Nb2MoWS6Se2 [P1] by HSE06+D3(BJ) (remark: doubtful) → calculated energy band gap 0.3 eV
Ca2SnSe4 [Cmmm], neutral Se on the Sn site (Se_Sn), 28-atom cell, from the pure elements by DFT-r2SCAN → E_form 2.1 eV
SrAuBi2 [P4/nmm], (100) surface plane, 4.7 Å film by vdW-DF3-opt1 → DOS within ~0.2 eV of E_F 0.422 states/eV per atom
Ta5Nb4Pd [P4/mmm] by optPBE-vdW (remark: doubtful: it includes the strain energy of another functional's geometry) → ΔE_f -0.1 eV/atom
Y4Al2O9 [P21/c], neutral Al vacancy (site 2 of 2), 60-atom cell by CAM-B3LYP → calculated E_gap (HOMO-LUMO) 5.431 eV, total spin magnetic moment of the cell 3 Bohr magnetons, maximum atom-resolved spin moment 0.865 Bohr magnetons
CdZn3Se3Te [R3m], Ga-for-Cd substitution (Ga_Cd), 1 in 4 by r²SCAN+D3(BJ) → ΔE_sub 1.3 eV
Ca6SeS5 [C2/m] by DFT-PBEsol → bulk modulus K 60 GPa
NiSnSb [R-3m] by DFT-HSE06 → DOS within ~0.2 eV of E_F 0.405 states/eV per atom
nevskite (bismuth monoselenide) [P-3m1], Ag-for-Bi substitution (Ag_Bi) (site 2 of 3), 1 in 18 by r²SCAN+D4 (remark: doubtful) → ΔE_sub 0.8 eV
tellurium [Pm-3m], substitutional Se (Se_Te), 1 in 64 by DFT-r2SCAN → ΔE_sub 0.3 eV
beta-iron disilicide, W-for-Fe substitution (W_Fe) (site 2 of 2), 1 in 8 by DFT-HSE06 → calculated largest eigenvalue gap in the neighborhood of the Fermi level 1.040 eV, calculated E_gap (HOMO-LUMO) 1.040 eV [observed: undoped FeSi2 (orthorhombic β, Cmce): band gap = 0.85 eV (298 K, direct)]
FeRhAl2 [P4/mmm], (110) surface plane, 8.2 Å film by MACE-MPA-0 (machine-learned potential) → E_surf 2.0 J/m^2
Hf2SnS5Se, neutral Se on the S site (Se_S) (site 2 of 5) in a sheet, 27-atom cell by DFT-HSE06 → calculated largest eigenvalue gap in the neighborhood of the Fermi level 1.633 eV, calculated E_gap (HOMO-LUMO) 1.633 eV
CoAuCu4Sn6 [P-3m1] by DFT-PBEsol → DOS within ~0.4 eV of E_F 0.428 states/eV per atom, G_VRH 41.71 GPa, Hill-averaged Young's modulus 109.9 GPa, single-crystal elastic constant C11 141.2 GPa, single-crystal elastic constant C12 84.49 GPa, single-crystal elastic constant C13 72.93 GPa
Ti4C3O [Pm-3m] by MACE-MPA-0 (machine-learned potential) → atomic volume 10 Å3/atom
Mg3WRh4 [I4/mmm], (100) surface plane, 8.7 Å film by r²SCAN+D3(BJ)-ATM → calculated energy band gap 0.0 eV
ZrMnPt2, (100) thin film, about 8 Å thick by DFT-HSE06 → calculated energy band gap 0.0 eV
Y5Bi4S [I4/m], (001) surface plane, 12.3 Å film by r²SCAN+SOC → DOS within ~0.2 eV of E_F 0.259 states/eV per atom
MgZnSSe [Cm], Cu-for-Zn substitution (Cu_Zn) (next to 1 S and 3 Se), 1 in 8 by DFT-r2SCAN → ΔE_sub 1.9 eV
Pb2SeTe [Pmn21], As-for-Te substitution (As_Te), 1 in 8 by DFT-PBEsol → unit-cell edge length a 4.431 Å, b 12.54 Å, lattice parameter c 4.381 Å, ⟨d⟩ from the doped site to its 6 NNs 2.981 Å, lattice volume change on a per-atom basis -1.903 %
Ni3Se4O10Cl2 [C2/m], neutral O vacancy (V_O) (site 1 of 3), 38-atom cell by r²SCANh (remark: not the ground state) → calculated largest eigenvalue gap in the neighborhood of the Fermi level 2.518 eV, calculated E_gap (HOMO-LUMO) 2.518 eV, total spin magnetic moment of the cell 12 Bohr magnetons, maximum atom-resolved spin moment 1.725 Bohr magnetons
YRuSb2 [P4/nmm] by DFT-PBEsol → bulk modulus K 90 GPa
barite (barium sulphate), neutral Ba vacancy (V_Ba), 48-atom cell by DFT-PBEsol → total spin magnetic moment of the cell 2 Bohr magnetons, maximum atom-resolved spin moment 0.134 Bohr magnetons
Hf6HgPb2 [P-62m] by rMGGAC → DOS within ~0.4 eV of E_F 0.604 states/eV per atom
Ti6Ni7Al16 [Fm-3m], neutral Ti vacancy, 29-atom cell by r²SCAN+rVV10 → DOS within ~0.4 eV of E_F 0.459 states/eV per atom
Zr2Ni12Si7 [P-3], Sb-for-Si substitution (Sb_Si) (6-fold site), 1 in 14 by DFT (LDA) (remark: doubtful: it includes the strain energy of another functional's geometry) → ΔE_sub 1.3 eV
CdHg2Te3 [Cc], (010) surface plane, 6.9 Å film by HISS → calculated minimum direct band gap 1.864 eV
Hf2Ni3CuAl2 [P3m1], (11-20) surface plane, 4.1 Å film by r²SCAN+rVV10 → E_surf 2.4 J/m^2
Ca3FeN3 [Cmcm], (001) surface plane, 9.9 Å film by DFT-r2SCAN (remark: doubtful: it includes the strain energy of another functional's geometry) → E_surf 0.9 J/m^2
CaYS2 [P4/mmm], (110) surface plane, 8.3 Å film by MVS (remark: doubtful) → vacuum work function 1.9 eV
cotunnite-type manganous fluoride [Pnma], (001) surface plane, 13.7 Å film by HSEsol (remark: not the ground state) → electron affinity 3.4 eV
GaGe3C3N [Pm] by DFT-HSE06 → Ge–neighbour distance averaged over the 4 closest atoms 1.955 Å